First-principles data

When Cs2AgCuTe2 (space group P-6m2) is calculated with PBEsol+D3(BJ)+SOC (remark: doubtful: the gap is so narrow that the bands may be inverted), the harmonic mean of the directional hole effective masses is 0.092 m_0.

We ran AK13 on Cd4ZnO5 (space group R3m) and found that its harmonic mean of the directional hole effective masses is 0.656 m_0 and its median energy of optical transitions is 6.041 eV.

When BiNS2Cl6 (space group Immm) is calculated with HSE06+D3 (remark: doubtful), the harmonic mean of the directional hole effective masses is 1.565 m_0.

We ran vdW-DF-cx on SrGaTaO5 (space group C2/c) and found that its harmonic mean of the directional hole effective masses is 2.422 m_0.